Computed values

When a surface Zr atom (bonded to 6 O, and to F of the adsorbate; 1.5 Å below the adsorbate-free surface's top heavy atom) beside reacted XeF2 (split into Xe (with no bond to the surface) and 2 × F (on Zr)) on OH-terminated m-ZrO₂(1̄11) (4.5 bridging OH nm⁻²) (at a coverage of 0.75/nm²) is calculated with PBEsol ΔSCF on r²SCAN+rVV10 geometries (remark: its lab check passed, but had no case like this; its calibration, in a metal, may not carry over; other products may be lower; less sure for a transition metal in a compound), the Zr 3d5/2 binding energy (referenced to the vacuum level of the adsorbate-free surface, calibrated to one measured line) is 185.66 eV.